Calculated properties

With DFT (r2SCAN), we obtain for Pr3Lu3CrSbTe in P-62m (remark: 4f moments left out) a largest atomic moment of 3.46 μB, a magnetisation of 0.00 T, a size of the spin polarisation at Fermi level of 0.00 % and a lead of parallel spins over the best other order of -37 meV per magnetic atom.
Calculations on Sc3ZrN in C2/m with DFT (r2SCAN) (remark: the magnetic order is undecided) yield a largest atomic moment of 0.48 μB, a magnetisation of 0.09 T, a size of the spin polarisation at Fermi level of 21 % and a lead of parallel spins over the best other order of 0.0 meV per magnetic atom.